DFT results

| Formula | Case | Method | Remark | Minimum bond length from adsorbed-species phosphorus to surface platinum [Å] | Longest F-P bond length in the adsorbate [Å] |
|---|---|---|---|---|---|
| PF3/PtSi(011) (b < a < c setting, Si-terminated) with 12.7 Pt/nm² preadsorbed | slab area 1.58 × 10⁻¹⁴ cm² per cell | rev-vdW-DF2 | the surface itself rearranges; the layer rearranges into a lower form than its reference; an adsorbed state may be short-lived; the layer has a lower arrangement that the search missed; the layer is metastable | 2.21 | 1.59 |